PET-OMAD-S (machine-learned potential) run on SrLa2Bi9 [P4/mmm], Ge substituting for Bi (site 2 of 4), 1 in 18 finished: energy of substitution = 0.2 eV
DFT-r2SCAN run on SnAgNi₂(100) surface [Ama2, orthorhombic], 8.8 Å thick film finished: mean NN distance = 2.561 Å, slab thickness between the outermost nuclei = 7.289 Å, minimum interatomic distance = 2.447 Å
DFT-r2SCAN run on Zr₄Mg₅ [I4/mmm, tetragonal] finished: density of states N(E) averaged over approximately EF ± 0.4 eV = 0.741 states/eV per atom, modulus of rigidity (Hill average) = 34.96 GPa, Hill Young's modulus EH = 88.10 GPa, elastic constant C11 = 115.3 GPa, elastic constant C12 = 12.38 GPa, elastic constant C13 = 54.11 GPa
DFT-HSE06 run on BaBr2F8 [I-4] finished: calculated largest eigenvalue gap in the neighborhood of the Fermi level = 5.225 eV, calculated energy gap between occupied and unoccupied states = 5.225 eV
DFT-PBEsol run on CrNb₂ [I4/mmm, tetragonal], V_Cr⁰, 27-atom simulation cell finished: density of states N(E) averaged over approximately EF ± 0.4 eV = 1.048 states/eV per atom
DFT-r2SCAN run on Zr6C3N2 [C2/m], neutral N vacancy, 33-atom cell finished: mean outward displacement of first-shell atoms from the defect site = 0.071 Å, largest displacement of a host atom = 0.085 Å
BEEF-vdW run on InSc₄Y₂N₇ [C2/m, monoclinic] finished: calculated largest eigenvalue gap in the neighborhood of the Fermi level = 0.622 eV, calculated energy gap between occupied and unoccupied states = 0.622 eV
MACE-MPA-0 (machine-learned potential) run on Na₃Ba₃SbBi₂ [P6̄2m, hexagonal] finished: modulus of rigidity (Hill average) = 13.59 GPa, Hill Young's modulus EH = 34.08 GPa, elastic constant C11 = 37.64 GPa, elastic constant C12 = 14.96 GPa, elastic constant C13 = 14.33 GPa, elastic constant C33 = 46.38 GPa
WC run on ZnAu [P2₁3, cubic] finished: density of states N(E) averaged over approximately EF ± 0.4 eV = 0.237 states/eV per atom
DFT-HSE06 run on In3AlN3P [Cm], (010) surface, 10.7 Å film finished: electron affinity χ = 3.9 eV
DFT-PBEsol run on PtSc₆Se₂ [P6̄2m, hexagonal] finished: E_form = -1.0 eV per atom
DFT-HSE06 run on Al₄Cu₅Ni [P3m1, trigonal], Sn_Al (site 1 of 4), x_Sn = 25% finished: spin polarisation near the Fermi level = -10.81 %
DFT-PBEsol run on AlFe₅Ti₄ [P4/mmm, tetragonal] finished: mean atomic volume = 12 A^3/atom
DD-RSH-CAM run on AlAg₂BO₄ [I4̄, tetragonal] finished: calculated largest eigenvalue gap in the neighborhood of the Fermi level = 3.944 eV, calculated energy gap between occupied and unoccupied states = 3.944 eV
r2SCAN+D4+SOC run on Bi₂GaIn₆(110) surface [C2/m, monoclinic], 9.3 Å thick film finished: density of states N(E) averaged over approximately EF ± 0.2 eV = 0.419 states/eV per atom
DFT-r2SCAN run on RuTiO₃(110) surface [P2₁/m, monoclinic], 10.8 Å thick film finished: IP = 5.0 eV
DFT-r2SCAN run on AlNiTi₂ [I4/mmm, tetragonal], Al_Ni⁰, 32-atom simulation cell finished: density of states N(E) averaged over approximately EF ± 0.4 eV = 0.978 states/eV per atom
DFT-PBEsol run on Hf4TiW [Amm2] finished: E_form = 0.1 eV per atom
r2SCAN+SOC run on Sr₄Ba₃O₇ [Immm, orthorhombic], Pb_Sr (site 2 of 2), substituted fraction x = 1/8 finished: energy of substitution = 3.8 eV
optB86b-vdW run on Zn₃MgSe₃Te(112̄0) surface [R3m, rhombohedral], 10.3 Å thick film finished: calculated band gap = 1.7 eV
WC run on KGaPo2 [I4/mcm], (101) surface, 8.2 Å film finished: IP = 4.3 eV
r2SCAN+rVV10 run on monoclinic V6C5 [C2/m], neutral C vacancy (site 2 of 3), 33-atom cell finished: density of states N(E) averaged over approximately EF ± 0.4 eV = 0.522 states/eV per atom
DFT-PBEsol run on Mo2Sn2Se5S3 [Pm] finished: density of states N(E) averaged over approximately EF ± 0.4 eV = 0.394 states/eV per atom
PET-MAD-S 1.6 (machine-learned potential) run on Ag₄Sc₃Ge₂ [P31m, trigonal], V_Ag⁰ (12-fold site), 27-atom cell, μi = μi(pure element) finished: energy of formation = 0.2 eV
SevenNet-l3i5 (machine-learned potential) run on AcBeGeH [P3m1, trigonal], V_Ge⁰, 36-atom cell, μi = μi(pure element) finished: energy of formation = 1.9 eV
rVV10 run on Sn₄TiS₂Se₈ [P3m1, trigonal] finished: calculated energy gap between occupied and unoccupied states = 0.044 eV
DFT-r2SCAN run on PdCo₇ [P6̄m2, hexagonal], V_Co⁰ (site 3 of 3), Co-rich case, periodic cell with 24 atoms finished: energy of formation = 1.6 eV
DFT-PBEsol run on AgPd₈Fe₂(100) surface [C2/m, monoclinic], 19.8 Å thick film finished: magnetization M = 0.8 μ_B/atom
HSEsol run on RuCeAsO [P4/nmm, tetragonal] finished: magnetization M = 0.3 μ_B/atom
DFT-HSE06 run on NiPd₅(110) surface [P4/mmm, tetragonal], 3.8 Å thick film finished: maximum atom-resolved spin moment = 1.543 Bohr magnetons
DFT-PBEsol run on Ni₉Sc₂Ba [R3̄m, rhombohedral], Lu_Sc, x_Lu = 25% finished: density of states N(E) averaged over approximately EF ± 0.4 eV = 1.076 states/eV per atom, spin polarisation near the Fermi level = -7.36 %, maximum atom-resolved spin moment = 0.105 Bohr magnetons
TM run on AlGaPt₂Sr [I4̄m2, tetragonal], Ni_Pt, substituted fraction x = 1/10 (remark: doubtful: it includes the strain energy of another functional's geometry) finished: energy of substitution = 1.3 eV